Calculated properties

According to GGA-PBEsol, a neutral vanadium-site vacancy ($\mathrm{v_{V}}$) (5-fold site) in VNbO$_4$ in Cm, No. 8 (36-atom cell, from the pure elements) has an E$_{form}$ of 2.17 eV. According to r2SCAN+D3(BJ), a neutral Al-site vacancy ($\mathrm{V_{Al}}$) (site 1 of 4) in InAl$_2$P$_3$ in P3m1, No. 156 (48-atom cell, from the pure elements) has an E$_{form}$ of 5.12 eV. At the GGA-PBEsol level, a neutral In-site vacancy ($\mathrm{V_{In}}$) (site 2 of 3) in ScZr$_4$In$_5$ in P4/mmm, No. 123 (40-atom cell, from the pure elements) shows an E$_{form}$ of 2.42 eV. According to MACE-MPA-0 (machine-learned potential), a neutral Pt self-interstitial ($\mathrm{Pt_{i}}$) in Zr$_4$IrPt in P4/mcc, No. 124 (24-atom cell, from the pure elements) has an E$_{form}$ of 0.35 eV. According to optB86b-vdW, neutral interstitial C ($\mathrm{C_{i}}$) in Au$_5$Ag in P4/mmm, No. 123 (24-atom cell, Ag-rich) (remark: doubtful: it includes the strain energy of another functional's geometry) has an E$_{form}$ of 4.27 eV. At the N12 level, a neutral Pd-on-Sc antisite (next to 8 Pd and 6 Sc) in Sc4IrPd3 in P4/mmm (32-atom cell, from the pure elements) (remark: doubtful: it includes the strain energy of another functional's geometry) shows an E$_{form}$ of 0.46 eV. According to r²SCAN, a neutral Zr-on-Hf antisite defect ($\mathrm{Zr_{Hf}}$) (site 2 of 3) in ordered Hf$_{1.5}$Zr$_{0.5}$CSn in P3m1, No. 156 (32-atom cell, from the pure elements) has an E$_{form}$ of -0.11 eV. At the SOGGA11 level, a neutral Al-on-Co antisite defect ($\mathrm{Al_{Co}}$) (next to 8 Co and 4 Nb) in TiNbCo$_5$Al in P4/mmm, No. 123 (32-atom cell, from the pure elements) (remark: doubtful: it includes the strain energy of another functional's geometry) shows an E$_{form}$ of -0.66 eV. According to GGA-PBEsol, a neutral Te-on-Cd antisite defect ($\mathrm{Te_{Cd}}$) in BeCdZnTe$_3$ in P3m1, No. 156 (24-atom cell, from the pure elements) has an E$_{form}$ of 2.22 eV. According to r²SCAN, a neutral Si vacancy (site 2 of 6) in Si5C in P-4m2 (48-atom cell, C-rich) (remark: doubtful) has an E$_{form}$ of 2.64 eV. At the r2SCAN+D3(BJ) level, neutral interstitial H ($\mathrm{H_{i}}$) in ordered HfSe$_{1.25}$Te$_{0.75}$ in Pm, No. 6 (24-atom cell, from the pure elements) shows an E$_{form}$ of 1.14 eV. According to GGA-PBEsol, a neutral Ca-on-Se antisite defect ($\mathrm{Ca_{Se}}$) (next to 3 Ca and 3 La) in Ca$_3$La$_5$Se$_8$ in R$\bar{3}$m, No. 166 (32-atom cell, from the pure elements) has an E$_{form}$ of 6.52 eV. According to PET-OMAD-S (machine-learned potential), a neutral Te-on-Ta antisite defect ($\mathrm{Te_{Ta}}$) (6-fold site) in TaWS$_3$Te in P1, No. 1 (24-atom cell, from the pure elements) (remark: doubtful: it includes the strain energy of another functional's geometry) has an E$_{form}$ of 5.99 eV. According to GGA-PBEsol, the neutral Cu interstitial (Cu_i) in CsIrS2 in No. 194 (pure-element reservoirs, 32-atom supercell) (remark: doubtful) has an E$_{form}$ of 3.15 eV. According to BEEF-vdW, a neutral Pd vacancy (site 3 of 3) in PtPd5 in C2/m (36-atom cell, Pt-rich) (remark: doubtful: it includes the strain energy of another functional's geometry) has an E$_{form}$ of 0.95 eV. According to DFT-LDA, a neutral Sn-site vacancy ($\mathrm{V_{Sn}}$) in ordered Sn$_{0.125}$Ge$_{0.125}$Si$_{0.75}$ in Pmm2, No. 25 (32-atom cell, from the pure elements) (remark: doubtful: it includes the strain energy of another functional's geometry) has an E$_{form}$ of 2.61 eV.